Computed values

Ba3NiOs2O9 [P-3m1, #164] was studied in r²SCAN+U shifted to the HSE06 gap, where its refractive index extrapolated to infinite wavelength equals 2.50, its electronic part of the relative permittivity (εel) equals 6.26, its refractive index n (λ = 589 nm) equals 2.82, its long-wavelength Δn equals 0.005, its Δn(589 nm) equals 0.034 and its E_onset (direct absorption, α = 1/μm) equals 2.50 eV. Within r²SCAN shifted to the HSE06 gap, Rb2Si4O9 [P63/m, #176] is found to have a refractive index extrapolated to infinite wavelength of 1.62, an electronic part of the relative permittivity (εel) of 2.63, a refractive index n (λ = 589 nm) of 1.63, a long-wavelength Δn of 0.020, a Δn(589 nm) of 0.021 and an Abbe number Vd of 86. Ga2CrNpO8 [Cmmm, #65] was studied in r²SCAN shifted to the HSE06 gap, where its refractive index extrapolated to infinite wavelength equals 2.33, its electronic part of the relative permittivity (εel) equals 5.43, its refractive index n (λ = 589 nm) equals 2.46, its long-wavelength Δn equals 0.373, its Δn(589 nm) equals 0.488 and its E_onset (direct absorption, α = 1/μm) equals 2.86 eV. Within r²SCAN+rVV10 shifted to the HSE06 gap, C16H18N2O [P-1, #2] is found to have a refractive index extrapolated to infinite wavelength of 1.73, an electronic part of the relative permittivity (εel) of 2.98, a refractive index n (λ = 589 nm) of 1.77, a long-wavelength Δn of 0.235, a Δn(589 nm) of 0.268 and an Abbe number Vd of 23. Li3Y3MnS8 [R-3m, #166] was studied in r²SCAN shifted to the HSE06 gap, where its refractive index extrapolated to infinite wavelength equals 2.56, its electronic part of the relative permittivity (εel) equals 6.57, its refractive index n (λ = 589 nm) equals 2.68, its long-wavelength Δn equals 0.170, its Δn(589 nm) equals 0.358 and its E_onset (direct absorption, α = 1/μm) equals 1.61 eV. Cs2DyLuS4 [P-3m1, #164] was studied in r²SCAN+rVV10 shifted to the HSE06 gap, where its refractive index extrapolated to infinite wavelength equals 2.19, its electronic part of the relative permittivity (εel) equals 4.80, its refractive index n (λ = 589 nm) equals 2.29, its long-wavelength Δn equals 0.047, its Δn(589 nm) equals 0.058 and its Abbe number Vd equals 17. Tl2NiVF6 [Fm-3m] was studied in r²SCAN+U shifted to the HSE06 gap, where its refractive index extrapolated to infinite wavelength equals 1.82, its electronic part of the relative permittivity (εel) equals 3.31, its refractive index n (λ = 589 nm) equals 1.85, its E_onset (direct absorption, α = 1/μm) equals 4.11 eV, its calculated E_onset − Eg equals 1.55 eV and its E_onset (direct absorption, α = 10/μm) equals 5.84 eV. Within r²SCAN shifted to the HSE06 gap, Ag2Mo2O7 [P-1, #2] is found to have a refractive index extrapolated to infinite wavelength of 2.38, an electronic part of the relative permittivity (εel) of 5.65, a refractive index n (λ = 589 nm) of 2.54, a long-wavelength Δn of 0.164, a Δn(589 nm) of 0.237 and an Abbe number Vd of 9.2. Within r²SCAN+rVV10 shifted to the HSE06 gap, Na4HgSb2 [R-3m, #166] is found to have a refractive index extrapolated to infinite wavelength of 2.65, an electronic part of the relative permittivity (εel) of 7.03, a refractive index n (λ = 589 nm) of 3.41, a long-wavelength Δn of 0.953, a Δn(589 nm) of 2.006 and an E_onset (direct absorption, α = 1/μm) of 1.82 eV. Within r²SCAN shifted to the HSE06 gap, Cs3Rh2H9 [P63/mmc, #194] is found to have a refractive index extrapolated to infinite wavelength of 1.80, an electronic part of the relative permittivity (εel) of 3.24, a refractive index n (λ = 589 nm) of 1.85, a long-wavelength Δn of 0.161, a Δn(589 nm) of 0.191 and an Abbe number Vd of 21. Within r²SCAN+U shifted to the HSE06 gap, Ni2GaSbO6 [R3, #146] is found to have a refractive index extrapolated to infinite wavelength of 2.03, an electronic part of the relative permittivity (εel) of 4.11, a refractive index n (λ = 589 nm) of 2.08, a long-wavelength Δn of 0.017, a Δn(589 nm) of 0.017 and an Abbe number Vd of 29. Within r²SCAN+rVV10 shifted to the HSE06 gap, RbLiHgBr4 [P21/m, #11] is found to have a refractive index extrapolated to infinite wavelength of 1.88, an electronic part of the relative permittivity (εel) of 3.55, a refractive index n (λ = 589 nm) of 1.95, a long-wavelength Δn of 0.156, a Δn(589 nm) of 0.184 and an Abbe number Vd of 16. Pm3OSF5 [Pm] was studied in r²SCAN shifted to the HSE06 gap, where its refractive index extrapolated to infinite wavelength equals 1.88, its electronic part of the relative permittivity (εel) equals 3.54, its refractive index n (λ = 589 nm) equals 1.92, its long-wavelength Δn equals 0.072, its Δn(589 nm) equals 0.083 and its Abbe number Vd equals 36. Within r²SCAN shifted to the HSE06 gap, Li2(UO2)3(P2O7)2 [P-1, #2] is found to have a refractive index extrapolated to infinite wavelength of 1.70, an electronic part of the relative permittivity (εel) of 2.88, a refractive index n (λ = 589 nm) of 1.72, a long-wavelength Δn of 0.094, a Δn(589 nm) of 0.091 and an Abbe number Vd of 41. Within r²SCAN+rVV10 shifted to the HSE06 gap, AuSH [Aem2] is found to have a refractive index extrapolated to infinite wavelength of 2.49, an electronic part of the relative permittivity (εel) of 6.20, a refractive index n (λ = 589 nm) of 2.69, a long-wavelength Δn of 0.335, a Δn(589 nm) of 0.547 and an E_onset (direct absorption, α = 1/μm) of 2.60 eV. Within r²SCAN+rVV10 shifted to the HSE06 gap, BaAg2SnTeSe3 [P1, #1] is found to have a refractive index extrapolated to infinite wavelength of 2.76, an electronic part of the relative permittivity (εel) of 7.63, a refractive index n (λ = 589 nm) of 3.19, a long-wavelength Δn of 0.255, a Δn(589 nm) of 0.410 and an E_onset (direct absorption, α = 1/μm) of 1.74 eV. ScRhO3 [Cmcm, #63] was studied in r²SCAN shifted to the HSE06 gap, where its refractive index extrapolated to infinite wavelength equals 2.52, its electronic part of the relative permittivity (εel) equals 6.37, its refractive index n (λ = 589 nm) equals 2.64, its long-wavelength Δn equals 0.102, its Δn(589 nm) equals 0.110 and its Abbe number Vd equals 17. Within r²SCAN+rVV10 shifted to the HSE06 gap, C28H28N4O2S2 [P-1, #2] is found to have a refractive index extrapolated to infinite wavelength of 1.87, an electronic part of the relative permittivity (εel) of 3.50, a refractive index n (λ = 589 nm) of 1.96, a long-wavelength Δn of 0.460, a Δn(589 nm) of 0.563 and an Abbe number Vd of 11. C16H15N3O5 [P-1, #2] was studied in r²SCAN+rVV10 shifted to the HSE06 gap, where its refractive index extrapolated to infinite wavelength equals 1.76, its electronic part of the relative permittivity (εel) equals 3.09, its refractive index n (λ = 589 nm) equals 1.81, its long-wavelength Δn equals 0.205, its Δn(589 nm) equals 0.249 and its E_onset (direct absorption, α = 1/μm) equals 3.63 eV. Within r²SCAN+rVV10 shifted to the HSE06 gap, PbLa2Br2 [P-3m1, #164] is found to have a refractive index extrapolated to infinite wavelength of 3.44, an electronic part of the relative permittivity (εel) of 11.9, a refractive index n (λ = 589 nm) of 2.79, a long-wavelength Δn of 0.681, a Δn(589 nm) of 1.515 and an E_onset (direct absorption, α = 1/μm) of 0.82 eV. Within r²SCAN shifted to the HSE06 gap, BaTiP2S8 [P-3, #147] is found to have a refractive index extrapolated to infinite wavelength of 2.91, an electronic part of the relative permittivity (εel) of 8.46, a refractive index n (λ = 589 nm) of 3.86, a long-wavelength Δn of 0.038, a Δn(589 nm) of 0.836 and an E_onset (direct absorption, α = 1/μm) of 1.69 eV. CsBaCr3F12 [C2/c] was studied in r²SCAN+U shifted to the HSE06 gap, where its refractive index extrapolated to infinite wavelength equals 1.52, its electronic part of the relative permittivity (εel) equals 2.32, its refractive index n (λ = 589 nm) equals 1.53, its long-wavelength Δn equals 0.036, its Δn(589 nm) equals 0.038 and its Abbe number Vd equals 66. LaBSe3 [Pna21, #33] was studied in r²SCAN shifted to the HSE06 gap, where its refractive index extrapolated to infinite wavelength equals 2.60, its electronic part of the relative permittivity (εel) equals 6.74, its refractive index n (λ = 589 nm) equals 2.81, its long-wavelength Δn equals 0.116, its Δn(589 nm) equals 0.138 and its Abbe number Vd equals 8.8. Within r²SCAN shifted to the HSE06 gap, KFe2S3 [Cmcm, #63] is found to have a refractive index extrapolated to infinite wavelength of 2.44, an electronic part of the relative permittivity (εel) of 5.95, a refractive index n (λ = 589 nm) of 2.79, a long-wavelength Δn of 0.431, a Δn(589 nm) of 0.617 and an E_onset (direct absorption, α = 1/μm) of 2.49 eV.